- CaClCs2I3 [Immm, #71]: r2SCAN0 theoretical Eg 6.14 eV
- Sr3Tl [P4/mmm, #123], lattice fixed to that of Sr3Al: r2SCAN+D3(BJ) theoretical Eg 0.00 eV
- AlO3Si [P-31m, #162], +1% [1-100] uniaxial strain: HSE06 hybrid DFT theoretical Eg 6.78 eV
- LiS [P63/mmc, #194]: DFT-LDA theoretical Eg 0.91 eV